r²SCAN predicts that a neutral Au interstitial (Au(i)) in orthorhombic La4Pt3Au [Pmm2] (32-atom supercell) has a density of states within about 0.4 eV of the Fermi level of 0.695 states/eV per atom.
r²SCAN predicts that a C substitutional on O (C(O)) in zircon-type ScVO4 [I4_1/amd] (substitution level 1/24) has a substitution energy of 8.20 eV.
r2SCAN+D3(BJ) predicts that monoclinic Ga3TeSeS [Cm] has a formation energy of -0.61 eV per atom.
WC predicts that hexagonal Sc3CuZn3Si2 [P-62m] has a density of states within about 0.4 eV of the Fermi level of 0.330 states/eV per atom.